## Ta3CN2 (Ima2)
r²SCAN results
e-ph coupling constant: 0.325
electron mean free path (EMFP) at 300 K: 8.946 nm